DFT results

When tetragonal MgAs2 (space group I4122) is calculated with r²SCAN, the n-type DOS effective mass is 0.18 m0, the effective density of states in the conduction band at 300 K is 1.8e+18 cm⁻³, the splitting between the lowest and second-lowest conduction bands is 0.38 eV, the effective mass of a hole (m*h) is 0.42 m0, the hole DOS mass mdh is 0.44 m0 and the NV (300 K) is 7.4e+18 cm⁻³.
When trigonal Sc5Te6 (space group P-3m1) is calculated with r2SCAN+rVV10, the calculated SOC-corrected band gap is 0.00 eV.